Computed values

When interstitial Cl in amorphous InGaZnO4 (charge -1, as a chloride ion, with Cl bonded to In at 2.58 Å) is calculated with r²SCAN (remark: a learned potential made the glass), the ω$_{max}$ of the defect (harmonic, host fixed) is 225 cm^-1. We ran r²SCAN on a-In$_2$O$_3$:O_i (charge -2, as an oxide ion, with O bonded to In at 2.16 Å, In at 2.18 Å, In at 2.20 Å, In at 2.27 Å) (remark: a learned potential made the glass) and found that its ω$_{max}$ of the defect (harmonic, host fixed) is 525 cm^-1. When interstitial O in amorphous In-Ga-Zn oxide (In:Ga:Zn = 1:3:6) (charge -2, as an oxide ion, with O bonded to Zn at 1.98 Å, Ga at 2.08 Å, Zn at 2.10 Å, In at 2.22 Å, Zn at 2.29 Å) is calculated with r²SCAN (remark: a learned potential made the glass; a lower form exists), the ω$_{max}$ of the defect (harmonic, host fixed) is 474 cm^-1 and the Bader charge of that O is -1.31 e.